First-principles data

MACE-MPA-0 (machine-learned potential) predicts that Ni4Pt4Fe [I4/mmm, tetragonal] (remark: without LO-TO splitting) has a highest-frequency Γ mode without LO–TO splitting of 242 cm^-1.
rVV10 predicts that WTaSe4 [Pmma, orthorhombic] (remark: without LO-TO splitting) has a highest-frequency Γ mode without LO–TO splitting of 268 cm^-1.
DFT-r2SCAN gives InCsBr3 [R-3, rhombohedral] (remark: without LO-TO splitting) a highest-frequency Γ mode without LO–TO splitting of 158 cm^-1.
Stillinger-Weber (force field) predicts that ZnHgS2 [Cm, monoclinic] (remark: without LO-TO splitting) has a highest-frequency Γ mode without LO–TO splitting of 448 cm^-1.